Relaxed structures from a DFT study of these cases:
- bis(ethylcyclopentadienyl)manganese adsorbed on a full inhibitor layer of (dimethylamino)trimethylsilane (bound by SiMe3(NMe2) + H* → SiC3H9* + C2H7N; 0.7 per nm²) on methylated amorphous SiO2 (a model of SiOCH), with 2.8 Si-CH3 and 1.4 OH per nm²
- the reaction O-H* + Mn(EtCp)2 → O-Mn(EtCp)* + EtCpH (Mn(EtCp)2 = bis(ethylcyclopentadienyl)manganese) at a full inhibitor layer of (dimethylamino)trimethylsilane (bound by SiMe3(NMe2) + H* → SiC3H9* + C2H7N; 0.7 per nm²) on methylated amorphous SiO2 (a model of SiOCH), with 2.8 Si-CH3 and 1.4 OH per nm²
- the reaction O-[C3H9Si]* + Mn(EtCp)2 → O-Mn(EtCp)* + [C3H9Si]EtCp (Mn(EtCp)2 = bis(ethylcyclopentadienyl)manganese) at a full inhibitor layer of (dimethylamino)trimethylsilane (bound by SiMe3(NMe2) + H* → SiC3H9* + C2H7N; 0.7 per nm²) on methylated amorphous SiO2 (a model of SiOCH), with 2.8 Si-CH3 and 1.4 OH per nm²

They can include metastable forms and reference structures, such as a clean host or a free molecule. Learned potentials proposed many of the starting structures, and made any amorphous part.

A slab (C21H46MnO56Si30, net moment 1 μB), relaxed in r2SCAN+rVV10 with the first 34 atoms held:
154
Lattice="12.0481 0 0 -0.1842 12.0409 0 0 0 30" pbc="T T F"
H 6.495 8.504 6
H 1.397 2.37 6.221
H 5.891 4.253 6.189
H 11.44 11.547 6.235
O 0.269 11.591 6.618
O 0.771 2.226 6.933
O 8.161 3.645 7.092
H 10.633 4.226 7.212
Si 6.606 3.958 7.436
Si 6.571 8.685 7.449
Si 0.771 0.764 7.654
O 7.192 10.182 7.744
H 2.94 4.14 7.884
Si 9.444 3.98 8.027
O 5.941 2.668 8.148
O 7.549 7.546 8.092
O 5.076 8.57 8.086
O 2.237 0.405 8.21
O 6.488 5.182 8.481
O 9.145 0.083 8.704
O 11.695 0.874 8.784
O 9.067 5.368 8.81
O 3.884 10.753 8.875
O 9.703 2.679 8.951
Si 7.654 6.183 8.968
Si 7.948 10.878 9.001
Si 3.326 0.06 9.346
Si 10.2 1.178 9.301
Si 4.285 9.267 9.312
O 8.806 9.659 9.647
O 2.968 8.441 9.835
O 6.863 11.426 10.101
O 5.329 9.28 10.562
O 2.308 11.819 10.685
Si 3.017 4.299 9.33
O 3.017 5.893 9.467
O 4.473 1.163 9.662
Si 5.366 2.514 9.668
O 4.384 3.745 9.99
O 1.803 3.599 10.149
O 7.303 6.468 10.513
Si 2.853 7.023 10.579
O 6.538 2.627 10.803
O 10.328 1.088 10.903
Si 9.2 9.484 11.214
O 1.409 6.789 11.286
O 11.732 3.263 11.542
O 10.676 10.036 11.485
O 4.136 7.034 11.585
Si 1.304 3.315 11.666
O 9.023 7.97 11.716
Si 7.091 11.471 11.716
Si 10.468 2.338 11.921
O 9.041 3.16 11.855
Si 7.682 7.087 11.949
Si 4.976 8.399 11.92
Si 7.581 2.417 12.029
Si 2.003 0.294 12.132
O 7.935 0.851 12.058
O 8.17 10.35 12.098
O 1.971 1.928 12.213
O 0.312 11.838 12.338
O 6.415 7.958 12.518
O 1.7 4.573 12.642
Si 1.166 6.118 12.749
Si 11.424 10.617 12.793
O 5.864 11.277 12.751
O 3.989 9.248 12.877
O 8.03 5.946 13.01
O 0.263 9.366 13.303
O 2.734 11.613 13.258
O 10.749 1.829 13.413
O 11.711 6.112 13.361
O 7.068 2.77 13.526
H 9.256 3.874 13.73
O 1.934 7.179 13.732
O 10.388 11.255 13.883
Si 3.355 10.281 13.957
Si 1.133 8.479 14.345
Si 5.956 11.266 14.418
Si 10.303 0.718 14.497
O 9.204 4.266 14.611
Si 8.521 5.754 14.554
H 7.033 9.129 14.75
H 8.263 10.388 14.741
O 8.75 1.015 14.829
O 6.202 0.751 14.933
Si 7.361 1.885 14.903
Si 11.308 6.468 14.937
O 9.722 6.8 14.943
O 2.266 9.497 14.884
O 4.521 10.726 14.958
C 7.256 10.148 15.073
H 6.236 5.482 15.389
O 0.071 7.841 15.385
C 7.123 6.041 15.687
H 6.857 7.099 15.66
O 11.195 0.914 15.807
H 11.492 4.15 15.758
H 3.126 6.349 15.863
C 11.84 5.13 16.084
H 0.883 5.122 16.151
H 7.224 10.17 16.166
C 7.213 2.816 16.476
H 6.347 3.478 16.473
H 4.505 8.563 16.552
H 8.099 3.402 16.702
H 4.012 3.462 16.684
H 7.351 5.799 16.724
C 3.813 6.433 16.694
H 0.049 10.268 16.817
H 10.348 10.185 16.992
H 11.456 5.321 17.089
C 4.536 7.61 17.064
H 7.064 2.082 17.271
Si 11.346 0.441 17.386
H 1.716 0.95 17.431
H 2.529 4.034 17.399
C 11.256 10.626 17.413
H 2.332 10.148 17.477
C 3.611 3.988 17.561
C 4.16 5.383 17.588
H 0.711 7.979 17.801
H 0.747 2.36 17.864
H 8.944 0.561 17.962
C 0.84 1.279 17.996
C 5.328 7.28 18.21
C 9.858 1.025 18.34
H 9.736 2.108 18.272
H 3.989 11.755 18.34
H 4.669 10.129 18.438
H 11.38 10.231 18.425
C 5.088 5.91 18.52
Mn 3.323 7.096 18.63
C 2.506 10.194 18.556
C 1.331 7.871 18.68
H 6.007 7.937 18.734
H 3.45 2.195 18.762
C 3.91 3.182 18.817
C 3.885 10.782 18.825
H 4.985 3.043 18.951
H 1.746 10.874 18.957
H 1.029 1.087 19.055
C 2.282 8.83 19.138
H 9.948 0.764 19.398
H 5.515 5.37 19.353
H 0.829 5.818 19.377
C 1.397 6.728 19.509
H 3.523 3.69 19.703
H 4.061 10.922 19.893
C 2.936 8.257 20.279
C 2.387 6.954 20.499
H 3.696 8.732 20.882
H 2.671 6.265 21.281

A slab (C21H46MnO56Si30, net moment 1 μB), relaxed in r2SCAN+rVV10 with the first 34 atoms held:
154
Lattice="12.0481 0 0 -0.1842 12.0409 0 0 0 30" pbc="T T F"
H 6.495 8.504 6
H 1.397 2.37 6.221
H 5.891 4.253 6.189
H 11.44 11.547 6.235
O 0.269 11.591 6.618
O 0.771 2.226 6.933
O 8.161 3.645 7.092
H 10.633 4.226 7.212
Si 6.606 3.958 7.436
Si 6.571 8.685 7.449
Si 0.771 0.764 7.654
O 7.192 10.182 7.744
H 2.94 4.14 7.884
Si 9.444 3.98 8.027
O 5.941 2.668 8.148
O 7.549 7.546 8.092
O 5.076 8.57 8.086
O 2.237 0.405 8.21
O 6.488 5.182 8.481
O 9.145 0.083 8.704
O 11.695 0.874 8.784
O 9.067 5.368 8.81
O 3.884 10.753 8.875
O 9.703 2.679 8.951
Si 7.654 6.183 8.968
Si 7.948 10.878 9.001
Si 3.326 0.06 9.346
Si 10.2 1.178 9.301
Si 4.285 9.267 9.312
O 8.806 9.659 9.647
O 2.968 8.441 9.835
O 6.863 11.426 10.101
O 5.329 9.28 10.562
O 2.308 11.819 10.685
Si 3.017 4.299 9.331
O 3.015 5.894 9.471
O 4.473 1.164 9.662
Si 5.367 2.514 9.67
O 4.385 3.746 9.989
O 1.804 3.601 10.151
O 7.299 6.47 10.511
Si 2.851 7.025 10.582
O 6.533 2.627 10.815
O 10.323 1.082 10.902
Si 9.201 9.481 11.213
O 1.408 6.796 11.291
O 11.727 3.258 11.534
O 10.68 10.028 11.478
O 4.134 7.035 11.588
Si 1.297 3.316 11.665
O 9.02 7.967 11.718
Si 7.093 11.468 11.716
Si 10.465 2.332 11.919
O 9.041 3.157 11.855
Si 7.677 7.088 11.949
Si 4.974 8.401 11.921
Si 7.581 2.414 12.038
Si 2.001 0.298 12.13
O 7.933 0.848 12.063
O 8.175 10.351 12.098
O 1.969 1.932 12.213
O 0.307 11.844 12.323
O 6.413 7.962 12.52
O 1.679 4.576 12.645
Si 1.151 6.122 12.75
O 5.864 11.268 12.749
Si 11.433 10.613 12.779
O 3.983 9.249 12.877
O 8.016 5.942 13.008
O 11.688 6.134 13.345
O 0.29 9.37 13.276
O 2.724 11.613 13.26
O 10.752 1.82 13.408
O 7.092 2.762 13.546
H 9.258 3.875 13.726
O 1.921 7.17 13.745
O 10.405 11.238 13.883
Si 3.351 10.283 13.956
Si 1.129 8.485 14.342
Si 5.96 11.257 14.415
Si 10.333 0.703 14.499
O 9.218 4.275 14.605
Si 8.503 5.747 14.553
H 8.259 10.355 14.727
O 8.781 0.992 14.841
H 7.014 9.109 14.795
O 6.227 0.738 14.933
Si 7.394 1.863 14.914
Si 11.28 6.487 14.92
O 9.69 6.81 14.943
O 2.266 9.494 14.888
O 4.519 10.732 14.952
C 7.254 10.135 15.078
H 6.239 5.355 15.357
O 0.033 7.87 15.363
H 6.737 7.016 15.619
H 11.56 4.162 15.675
C 7.076 5.98 15.669
O 11.255 0.907 15.782
H 3.206 6.558 15.811
C 11.819 5.147 16.062
H 0.852 5.203 16.222
H 7.238 10.199 16.17
C 7.275 2.765 16.506
H 1.803 11.693 16.49
H 6.368 3.366 16.572
H 4.538 8.776 16.585
H 8.137 3.4 16.698
H 7.296 5.765 16.714
C 3.837 6.649 16.683
H 1.972 1.385 16.823
H 11.241 10.031 16.831
H 11.338 5.265 17.037
C 4.536 7.823 17.096
C 1.611 0.415 17.176
Si 11.801 0.406 17.26
H 7.222 2.003 17.288
H 3.697 4.626 17.607
C 4.118 5.622 17.616
H 7.826 8.314 17.571
C 10.932 10.749 17.596
H 9.838 10.767 17.607
H 0.498 7.596 17.736
H 2.058 0.23 18.156
H 1.976 9.8 18.195
H 11.563 2.648 18.261
C 5.253 7.516 18.303
C 11.193 1.649 18.506
H 10.101 1.693 18.518
C 4.982 6.146 18.609
Mn 3.212 7.322 18.592
C 1.154 7.75 18.581
C 7.667 8.163 18.64
H 11.27 10.362 18.561
H 0.84 4.937 18.822
C 1.945 8.918 18.817
H 5.942 9.456 18.822
H 7.956 7.136 18.874
C 6.207 8.414 19.029
H 8.34 8.832 19.18
H 11.531 1.405 19.516
H 5.35 5.609 19.473
H 10.764 6.133 19.459
C 1.384 6.827 19.637
C 0.761 5.473 19.773
C 2.673 8.704 20.032
H 6.091 8.273 20.108
C 11.338 5.555 20.186
H 10.895 4.56 20.259
H 1.323 4.888 20.506
C 2.316 7.417 20.526
H 3.362 9.394 20.497
H 11.233 6.05 21.153
H 2.718 6.939 21.409

A slab (C21H46MnO56Si30, net moment 1 μB), relaxed in r2SCAN+rVV10 with the first 34 atoms held:
154
Lattice="12.0481 0 0 -0.1842 12.0409 0 0 0 30" pbc="T T F"
H 6.495 8.504 6
H 1.397 2.37 6.221
H 5.891 4.253 6.189
H 11.44 11.547 6.235
O 0.269 11.591 6.618
O 0.771 2.226 6.933
O 8.161 3.645 7.092
H 10.633 4.226 7.212
Si 6.606 3.958 7.436
Si 6.571 8.685 7.449
Si 0.771 0.764 7.654
O 7.192 10.182 7.744
H 2.94 4.14 7.884
Si 9.444 3.98 8.027
O 5.941 2.668 8.148
O 7.549 7.546 8.092
O 5.076 8.57 8.086
O 2.237 0.405 8.21
O 6.488 5.182 8.481
O 9.145 0.083 8.704
O 11.695 0.874 8.784
O 9.067 5.368 8.81
O 3.884 10.753 8.875
O 9.703 2.679 8.951
Si 7.654 6.183 8.968
Si 7.948 10.878 9.001
Si 3.326 0.06 9.346
Si 10.2 1.178 9.301
Si 4.285 9.267 9.312
O 8.806 9.659 9.647
O 2.968 8.441 9.835
O 6.863 11.426 10.101
O 5.329 9.28 10.562
O 2.308 11.819 10.685
Si 3.018 4.296 9.329
O 3.019 5.89 9.467
O 4.473 1.163 9.662
Si 5.368 2.513 9.671
O 4.385 3.744 9.991
O 1.803 3.592 10.143
O 7.3 6.465 10.514
Si 2.851 7.023 10.575
O 6.532 2.625 10.816
O 10.323 1.084 10.902
Si 9.198 9.477 11.213
O 1.401 6.797 11.27
O 11.724 3.26 11.529
O 10.679 10.018 11.481
O 4.129 7.035 11.587
Si 1.295 3.312 11.657
O 9.015 7.964 11.718
Si 7.092 11.468 11.717
Si 10.463 2.334 11.919
O 9.038 3.158 11.86
Si 4.969 8.401 11.919
Si 7.579 2.412 12.041
Si 7.671 7.086 11.951
Si 2 0.293 12.131
O 7.937 0.847 12.06
O 8.173 10.348 12.097
O 1.962 1.928 12.213
O 0.309 11.831 12.324
O 6.407 7.963 12.518
O 1.68 4.579 12.626
Si 1.149 6.125 12.728
Si 11.43 10.605 12.783
O 5.865 11.277 12.753
O 3.981 9.253 12.872
O 7.998 5.951 13.025
O 11.692 6.135 13.33
O 0.277 9.362 13.296
O 2.723 11.613 13.266
O 10.756 1.821 13.406
O 7.085 2.753 13.548
H 9.238 3.891 13.728
O 1.927 7.172 13.718
O 10.399 11.237 13.879
Si 3.353 10.28 13.959
Si 1.135 8.472 14.344
Si 5.962 11.255 14.421
Si 10.333 0.702 14.494
O 9.198 4.283 14.611
Si 8.507 5.766 14.565
H 2.968 3.951 14.732
H 7.034 9.109 14.717
H 8.264 10.367 14.746
O 8.782 0.991 14.836
Si 7.396 1.861 14.92
Si 11.294 6.468 14.913
O 9.712 6.819 14.927
O 2.271 9.483 14.887
O 6.231 0.733 14.951
H 4.632 3.444 14.989
O 4.521 10.728 14.956
H 3.329 2.265 15.102
C 7.254 10.12 15.063
C 3.605 3.297 15.328
O 0.065 7.835 15.378
H 6.242 5.479 15.471
H 11.618 4.121 15.567
C 7.135 6.045 15.736
H 3.009 6.274 15.652
H 6.862 7.102 15.728
O 11.256 0.903 15.777
C 11.809 5.092 16.024
H 7.214 10.121 16.156
H 0.822 5.183 16.271
C 7.303 2.772 16.509
C 3.643 6.178 16.522
H 1.731 11.465 16.496
H 6.444 3.439 16.565
H 2.004 1.175 16.715
H 8.206 3.344 16.707
C 3.462 3.596 16.821
H 7.405 5.794 16.762
H 11.096 10.014 16.84
H 4.272 8.291 16.882
H 11.251 5.136 16.963
C 1.597 0.252 17.134
H 2.41 3.49 17.108
Si 11.794 0.366 17.245
C 3.956 4.966 17.188
C 4.305 7.253 17.182
H 7.186 2.018 17.293
H 4.011 2.855 17.409
H 9.727 10.841 17.589
C 10.818 10.758 17.592
H 0.391 7.361 17.93
H 2.049 0.106 18.117
H 11.719 2.622 18.218
H 1.874 9.587 18.151
C 4.806 5.286 18.28
C 5.035 6.699 18.284
C 11.291 1.654 18.492
H 10.206 1.77 18.529
Mn 3.036 6.385 18.565
H 11.116 10.366 18.567
C 1.006 7.063 18.768
H 0.604 4.879 18.944
H 5.214 4.57 18.98
H 5.677 7.237 18.966
H 4.225 9.425 19.086
C 2.062 9.391 19.211
C 1.129 5.755 19.294
H 3.498 11.009 19.371
H 11.638 1.407 19.498
C 1.902 7.922 19.459
C 3.423 9.947 19.61
H 1.28 9.93 19.762
C 2.109 5.78 20.324
C 2.59 7.126 20.431
H 3.597 9.837 20.682
H 2.417 4.942 20.929
H 3.326 7.48 21.136

A slab (C7H28O56Si30), relaxed in r2SCAN+rVV10 with the first 34 atoms held:
121
Lattice="12.0481 0 0 -0.1842 12.0409 0 0 0 27.5" pbc="T T F"
H 6.495 8.504 6
H 1.397 2.37 6.221
H 5.891 4.253 6.189
H 11.44 11.547 6.235
O 0.269 11.591 6.618
O 0.771 2.226 6.933
O 8.161 3.645 7.092
H 10.633 4.226 7.212
Si 6.606 3.958 7.436
Si 6.571 8.685 7.449
Si 0.771 0.764 7.654
O 7.192 10.182 7.743
H 2.94 4.14 7.884
Si 9.444 3.98 8.027
O 5.941 2.668 8.148
O 7.549 7.546 8.092
O 5.076 8.57 8.086
O 2.237 0.405 8.21
O 6.488 5.182 8.481
O 9.145 0.083 8.704
O 11.695 0.874 8.784
O 9.067 5.368 8.81
O 3.884 10.753 8.875
O 9.703 2.679 8.951
Si 7.654 6.183 8.968
Si 7.948 10.878 9
Si 3.326 0.06 9.347
Si 10.2 1.178 9.301
Si 4.285 9.267 9.312
O 8.806 9.659 9.647
O 2.968 8.441 9.835
O 6.863 11.426 10.101
O 5.329 9.28 10.562
O 2.308 11.819 10.685
Si 3.017 4.298 9.33
O 3.01 5.893 9.469
O 4.472 1.165 9.661
Si 5.367 2.514 9.67
O 4.386 3.747 9.989
O 1.805 3.597 10.151
O 7.307 6.461 10.517
Si 2.847 7.024 10.58
O 6.532 2.623 10.814
O 10.324 1.087 10.903
Si 9.203 9.481 11.212
O 1.405 6.794 11.29
O 11.725 3.264 11.53
O 10.681 10.026 11.479
O 4.134 7.032 11.582
Si 1.296 3.316 11.665
O 9.019 7.967 11.718
Si 7.094 11.467 11.715
Si 10.463 2.34 11.918
O 9.036 3.161 11.856
Si 4.968 8.401 11.917
Si 7.58 2.412 12.037
Si 7.675 7.091 11.952
Si 2.003 0.295 12.132
O 7.935 0.846 12.066
O 8.176 10.35 12.096
O 1.963 1.929 12.215
O 0.313 11.832 12.332
O 6.408 7.963 12.516
O 1.682 4.575 12.643
O 5.864 11.266 12.743
Si 1.155 6.122 12.753
Si 11.429 10.609 12.786
O 3.977 9.249 12.867
O 8.005 5.966 13.039
O 0.266 9.36 13.3
O 2.733 11.616 13.261
O 10.752 1.832 13.407
O 11.696 6.128 13.361
O 7.086 2.757 13.544
O 1.928 7.173 13.74
H 9.223 3.886 13.76
O 10.394 11.248 13.876
Si 3.355 10.281 13.955
Si 1.133 8.479 14.349
Si 5.966 11.245 14.409
Si 10.337 0.712 14.497
O 9.169 4.283 14.639
Si 8.501 5.775 14.58
H 7.076 9.114 14.679
H 8.279 10.395 14.752
O 6.235 0.725 14.93
O 8.79 1.012 14.856
Si 7.389 1.861 14.913
Si 11.301 6.479 14.942
O 2.266 9.498 14.881
O 4.53 10.718 14.948
O 9.711 6.811 14.964
C 7.269 10.122 15.049
H 6.233 5.464 15.448
O 0.065 7.851 15.391
H 11.436 4.159 15.737
C 7.101 6.057 15.734
H 6.815 7.11 15.698
O 11.273 0.905 15.773
H 0.879 5.062 16.077
C 11.835 5.119 16.061
H 7.212 10.103 16.14
C 7.23 2.768 16.5
H 6.3 3.334 16.545
H 1.69 11.444 16.49
H 8.066 3.433 16.698
H 7.363 5.821 16.766
H 11.001 10.008 16.751
H 2.033 1.112 16.907
H 11.501 5.308 17.084
C 1.561 0.171 17.201
Si 11.759 0.331 17.247
H 7.189 2.011 17.288
C 10.751 10.726 17.536
H 9.663 10.83 17.557
H 1.774 11.932 18.18
H 11.658 2.564 18.291
C 11.22 1.587 18.511
H 10.134 1.702 18.51
H 11.058 10.289 18.49
H 11.526 1.303 19.52

A slab (C7H28O56Si30), relaxed in r2SCAN+rVV10 with the first 34 atoms held:
121
Lattice="12.0481 0 0 -0.1842 12.0409 0 0 0 27.5" pbc="T T F"
H 6.495 8.504 6
H 1.397 2.37 6.221
H 5.891 4.253 6.189
H 11.44 11.547 6.235
O 0.269 11.591 6.618
O 0.771 2.226 6.933
O 8.161 3.645 7.092
H 10.633 4.226 7.212
Si 6.606 3.958 7.436
Si 6.571 8.685 7.449
Si 0.771 0.764 7.654
O 7.192 10.182 7.743
H 2.94 4.14 7.884
Si 9.444 3.98 8.027
O 5.941 2.668 8.148
O 7.549 7.546 8.092
O 5.076 8.57 8.086
O 2.237 0.405 8.21
O 6.488 5.182 8.481
O 9.145 0.083 8.704
O 11.695 0.874 8.784
O 9.067 5.368 8.81
O 3.884 10.753 8.875
O 9.703 2.679 8.951
Si 7.654 6.183 8.968
Si 7.948 10.878 9
Si 3.326 0.06 9.347
Si 10.2 1.178 9.301
Si 4.285 9.267 9.312
O 8.806 9.659 9.647
O 2.968 8.441 9.835
O 6.863 11.426 10.101
O 5.329 9.28 10.562
O 2.308 11.819 10.685
Si 3.017 4.298 9.33
O 3.014 5.893 9.467
O 4.473 1.164 9.662
Si 5.367 2.514 9.669
O 4.385 3.746 9.99
O 1.804 3.598 10.149
O 7.306 6.462 10.517
Si 2.849 7.023 10.579
O 6.535 2.623 10.81
O 10.325 1.088 10.903
Si 9.202 9.481 11.212
O 1.405 6.792 11.285
O 11.726 3.266 11.535
O 10.679 10.027 11.482
O 4.133 7.033 11.584
Si 1.298 3.316 11.664
O 9.019 7.967 11.719
Si 7.093 11.467 11.714
Si 10.466 2.34 11.921
O 9.038 3.16 11.863
Si 4.968 8.401 11.918
Si 7.58 2.411 12.035
Si 7.674 7.091 11.952
Si 2.003 0.294 12.132
O 7.937 0.846 12.064
O 8.173 10.349 12.096
O 1.962 1.928 12.212
O 0.314 11.828 12.336
O 6.408 7.963 12.517
O 1.688 4.575 12.641
Si 1.157 6.121 12.748
O 5.862 11.27 12.743
Si 11.427 10.608 12.79
O 3.977 9.249 12.868
O 8.004 5.966 13.038
O 0.256 9.355 13.308
O 2.735 11.617 13.261
O 10.758 1.83 13.41
O 11.698 6.122 13.355
O 7.077 2.758 13.539
O 1.929 7.175 13.733
H 9.214 3.885 13.752
O 10.39 11.25 13.878
Si 3.353 10.281 13.956
Si 1.131 8.475 14.351
Si 5.963 11.249 14.409
Si 10.329 0.713 14.497
O 9.162 4.278 14.634
Si 8.502 5.773 14.578
H 7.059 9.116 14.713
H 8.274 10.387 14.703
O 8.781 1.018 14.848
O 6.229 0.728 14.933
Si 7.381 1.866 14.91
Si 11.305 6.466 14.936
O 2.265 9.496 14.88
O 4.529 10.716 14.95
O 9.716 6.803 14.962
C 7.274 10.133 15.046
H 6.223 5.495 15.427
O 0.071 7.832 15.391
H 11.44 4.142 15.733
C 7.102 6.063 15.732
H 6.839 7.122 15.718
O 11.252 0.897 15.786
H 0.88 5.049 16.07
C 11.837 5.104 16.054
H 7.255 10.147 16.138
C 7.223 2.781 16.492
H 6.314 3.381 16.516
H 8.077 3.418 16.701
H 7.351 5.798 16.76
H 0.735 10.55 16.79
H 11.1 10.047 16.937
H 11.502 5.297 17.076
H 7.142 2.031 17.283
Si 11.535 0.44 17.35
H 1.746 1.42 17.357
C 11.867 10.696 17.365
H 9.15 0.084 17.911
H 0.558 2.587 17.943
C 0.852 1.535 17.974
C 9.963 0.692 18.318
H 9.646 1.737 18.283
H 0.014 10.352 18.384
H 1.122 1.29 19.004
H 10.093 0.416 19.367

A slab (C7H28O56Si30), relaxed in r2SCAN+rVV10 with the first 34 atoms held:
121
Lattice="12.0481 0 0 -0.1842 12.0409 0 0 0 27.5" pbc="T T F"
H 6.495 8.504 6
H 1.397 2.37 6.221
H 5.891 4.253 6.189
H 11.44 11.547 6.235
O 0.269 11.591 6.618
O 0.771 2.226 6.933
O 8.161 3.645 7.092
H 10.633 4.226 7.212
Si 6.606 3.958 7.436
Si 6.571 8.685 7.449
Si 0.771 0.764 7.654
O 7.192 10.182 7.743
H 2.94 4.14 7.884
Si 9.444 3.98 8.027
O 5.941 2.668 8.148
O 7.549 7.546 8.092
O 5.076 8.57 8.086
O 2.237 0.405 8.21
O 6.488 5.182 8.481
O 9.145 0.083 8.704
O 11.695 0.874 8.784
O 9.067 5.368 8.81
O 3.884 10.753 8.875
O 9.703 2.679 8.951
Si 7.654 6.183 8.968
Si 7.948 10.878 9
Si 3.326 0.06 9.347
Si 10.2 1.178 9.301
Si 4.285 9.267 9.312
O 8.806 9.659 9.647
O 2.968 8.441 9.835
O 6.863 11.426 10.101
O 5.329 9.28 10.562
O 2.308 11.819 10.685
Si 3.027 4.284 9.321
O 3.048 5.881 9.446
O 4.473 1.16 9.662
Si 5.366 2.511 9.66
O 4.388 3.74 9.994
O 1.817 3.551 10.115
O 7.324 6.374 10.546
Si 2.865 7.012 10.55
O 6.552 2.637 10.76
O 10.356 1.1 10.904
O 1.399 6.758 11.205
Si 9.183 9.485 11.213
O 11.763 3.271 11.543
Si 1.332 3.283 11.639
O 4.127 7.038 11.58
O 9.014 7.951 11.629
O 10.655 10.011 11.55
O 9.064 3.202 11.718
Si 7.091 11.504 11.729
Si 10.465 2.382 11.899
Si 4.989 8.389 11.923
O 7.942 0.89 12.032
Si 7.626 2.472 11.958
Si 7.704 7.053 11.958
Si 1.971 0.258 12.126
O 8.148 10.352 12.1
O 1.96 1.891 12.219
O 0.282 11.803 12.351
O 6.43 7.932 12.495
O 1.793 4.551 12.575
Si 1.196 6.072 12.659
O 5.89 11.339 12.811
O 4.054 9.235 12.932
Si 11.375 10.619 12.86
O 8.132 6.078 13.175
O 2.668 11.524 13.235
O 11.745 5.973 13.276
O 10.697 1.892 13.413
O 7.127 2.899 13.435
O 0.149 9.361 13.474
O 1.918 7.166 13.635
O 10.347 11.319 13.919
H 10.108 8.383 13.975
H 8.476 9.028 14.05
Si 3.323 10.237 13.978
Si 1.092 8.381 14.37
Si 10.223 0.788 14.494
C 9.179 8.368 14.542
Si 5.845 11.461 14.475
Si 8.637 6.619 14.642
O 8.656 1.063 14.77
Si 7.326 2.026 14.813
O 6.072 0.99 14.877
Si 11.552 6.052 14.923
O 2.254 9.394 14.886
O 4.416 10.861 14.967
O 9.968 5.835 15.197
H 8.1 10.674 15.213
H 1.968 0.487 15.336
O 0.091 7.554 15.368
H 6.839 9.437 15.408
H 0.06 3.747 15.481
H 9.398 8.766 15.535
C 7.06 10.503 15.459
H 1.5 4.775 15.595
O 7.39 6.326 15.65
C 0.429 4.726 15.797
O 11.026 1.019 15.857
H 11.668 10.191 16.156
C 1.787 0.897 16.332
H 1.921 1.979 16.268
C 7.382 3.123 16.276
H 8.287 3.733 16.258
H 6.524 3.795 16.293
H 6.895 10.823 16.493
H 7.567 6.36 16.591
H 0.285 4.812 16.876
Si 0.089 0.47 16.953
H 2.566 0.501 16.987
C 11.717 10.672 17.135
H 7.386 2.524 17.189
H 0.483 10.205 17.693
H 10.78 10.446 17.651
H 11.848 2.43 18.43
C 11.783 1.347 18.555
H 10.782 1.112 18.923
H 0.452 1.058 19.327
